{"formula": "bromine-modified reconstructed m-HfO₂(001), with O replaced by 2 Br (2.8 per 100 Å²)", "case": "recoil ejection of HfBr from the surface, kick along the outward normal to the group HfBr as a whole, which has 3 Hf-O and 1 Hf-Br bonds to the surface and whose Hf lies 2.47 Å below the highest atom, 1.06 nm² cell at 0 K, one trajectory after a recoil of 15.04 eV", "xc": "r2SCAN molecular dynamics", "remark": "may be off, as the trajectory didn't conserve energy well", "increase in potential energy at t = 16.01 fs [eV]": 1.44, "increase in potential energy at t = 32.74 fs [eV]": 3.97, "increase in potential energy at t = 53.48 fs [eV]": 6.02, "increase in potential energy at t = 76.13 fs [eV]": 7.67, "increase in potential energy at t = 106.55 fs [eV]": 9.32, "increase in potential energy at t = 145.48 fs [eV]": 10.59}
{"formula": "YAl₃N₄", "sg": "#8", "case": "manganese-on-aluminum substitution, an ordered alloy, on the 2a site with 4 N neighbours at a mean 1.95 Å", "xc": "r²SCAN", "Mn site-projected magnetic moment inside the PAW augmentation sphere, defect charge 0 [μ_B]": 3.65, "Mn site-projected magnetic moment inside the PAW augmentation sphere, defect charge -1 [μ_B]": 4.28}
{"formula": "first intermediate in the aqueous cleavage of the Hf-O bond of Hf(OSiH3)2(OH)-OSiH3 (a cluster model of a silicate of Hf) by H3PO4", "case": "3 further explicit waters, etchant at 1 mol/L, a path on which the metal first binds the new group; at this point: with the bond whole and a new group other than water on the metal", "xc": "B3LYP-D4/C-PCM", "internuclear distance of the scissile Hf–O bond to the leaving group [Å]": 2.063}
{"formula": "reaction Ru(Me-amd)* + H* → Ru* + HMe-amd* on Al/Ru-terminated RuAl(110)", "case": "HMe-amd: N,N'-dimethylacetamidine, Me-amd: N,N'-dimethylacetamidinate", "xc": "rev-vdW-DF2", "remark": "the saddle is only one stage's, and another may be higher; DFT didn't follow the whole path", "TS Ru···N distance (bond cleavage) [Å]": 2.09, "length of the forming N-H bond in the transition state [Å]": 1.47, "magnitude of the TS imaginary frequency with the slab atoms held fixed [cm^-1]": 1192, "Bader charge on the adsorbate in the transition state (net) [e]": -1.02, "zero-point energy correction to the forward activation energy [eV]": -0.05}
{"formula": "m-ZrO₂", "case": "palladium-on-zirconium substitution, charge +1, spin 1/2, about C1 symmetry, nucleus: Zr with 7 O at 2.03 to 2.39 Å, 2.39 Å from the atom with the most spin", "xc": "HSE", "remark": "a lower, rearranged state exists", "site spin magnetisation (Voronoi-cell integration) [electrons]": -0.009, "s-projected spin magnetization within the atom's PAW sphere [electrons]": -0.002, "atomic p spin population ρp (PAW sphere) [electrons]": -0.001, "d-projected spin magnetization within the atom's PAW sphere [electrons]": -0.006}
{"formula": "3-atom Mn cluster on TiN(111) terminated by a complete O layer at the positions of the next N layer", "case": "lowest form found, unreacted with the surface", "xc": "GGA-PBEsol", "remark": "the same calculation in r2SCAN+rVV10 missed its lab check; an idealized termination", "binding energy per atom relative to isolated adatoms (positive = bound) [eV]": -0.18, "detachment energy of one atom to an isolated adatom [eV]": -0.02, "average binding energy per atom of the supported cluster, free-atom reference (positive = bound) [eV]": 2.84}
{"formula": "amorphous oxide of In and Ga in the atomic ratio 3:1", "case": "O atom (bonded to 4 In; 3.61 Å from the defect) at interstitial H (charge +1; as a hydroxyl; nearest metals Ga at 2.5 Å, In at 2.5 Å, In at 2.6 Å, In at 2.6 Å and In at 3.1 Å)", "xc": "r²SCAN", "remark": "such values missed their lab check; a learned potential made the glass", "¹⁷O NMR quadrupolar coupling parameter C_Q [MHz]": 2.76, "asymmetry ηQ of the quadrupole coupling tensor": 0.71}
{"formula": "reaction Rh(EtCp)(chd)* + O* → Rh(cyclo[CH2CHCHCHCHCH])(EtCp)* + OH* on Rh(100)", "case": "chd: 1,3-cyclohexadiene", "xc": "rev-vdW-DF2", "remark": "this method puts whole depositions too far uphill; an adsorbate's ring lies on the surface, and has nearly left its metal", "ΔEr (each adsorbed species calculated separately) [eV]": -3.50}
{"formula": "excess Ir atom in non-crystalline HfAl₂O₅", "case": "charge 0, mean over cells", "xc": "r²SCAN", "remark": "a learned potential made the glass", "Q_Bader(Ir) at the initial minimum of the migration path [e]": -0.12, "M_tot (initial state of migration) [μ_B]": 1, "nearest-neighbour distance of Ir in the initial state of migration [Å]": 1.98, "host strain energy at the start of the migration path [eV]": 1.62}
{"formula": "clean InAs(110)", "case": "surface In atom (bonded to 3 As, and to N of the adsorbate; 0.2 Å below the adsorbate-free surface's top heavy atom) beside the adsorbed product of the step Hf(NMe2)4 → Hf(NMe2)3* + NMe2*, coverage 0.64 per nm²", "xc": "PBEsol ΔSCF on r2SCAN+rVV10 geometries", "remark": "its lab check passed, but had no case like this; its calibration, in a metal, may not carry over; the product may have lower forms", "BE(In 3d5/2) relative to E_vac of the surface prior to adsorption (single-line experimental calibration) [eV]": 448.59}
{"formula": "one F atom on free-standing graphene with a four-atom hole (one C and its three neighbours) whose 6 rim atoms each carry one H", "case": "at the transition state for passing through", "xc": "rev-vdW-DF2 on r2SCAN+rVV10 geometries", "net magnetic moment [μ_B]": 1}
{"formula": "N_O defect in a-Ga-Zn-O (Ga/Zn = 1/2)", "case": "charge -1, as a nitride ion, with N bonded to Ga at 1.89 Å, Ga at 1.89 Å, Zn at 1.96 Å, Zn at 2.10 Å", "xc": "r²SCAN", "remark": "a learned potential made the glass", "highest local vibrational mode frequency of the defect (harmonic, frozen host) [cm^-1]": 768, "Bader charge on that N atom [e]": -1.61}